Calculations on MgNiO2 in P-3m1 with rigid-ion Morse (force field) yield a VRH shear modulus G of 108.0 GPa, an isotropic Young's modulus in the Voigt–Reuss–Hill (VRH) scheme of 270.2 GPa, a highest Γ-point phonon frequency of the simulation cell of 718.9 cm-1, a ΔE relative to the P3m1 configuration of 0.056 meV per atom, a Poisson's ratio from the Hill-averaged bulk and shear moduli of 0.250 and a polycrystalline P-wave velocity of 7.974 km s⁻¹. Calculations on omeiite (OsAs2) in Pnnm with WC yield a theoretical Eg^dir of 0.942 eV. Calculations on Sn3TiTe8 in R-3m, no. 166 with SevenNet-0 (machine-learned potential) (remark: without LO-TO splitting) yield an ω_max(Γ) of 161 cm-1. Calculations on Ni2YSi2 in I4/mmm, no. 139 (+2% uniaxial strain along [001], other dimensions held) with DFT (PBEsol) yield an electronic DOS in a window of about ±0.2 eV centered on the Fermi energy of 0.660 states/eV per atom, a strain energy per atom of 4.416 meV per atom and a σ_uniaxial (tensile > 0) of 4.495 GPa.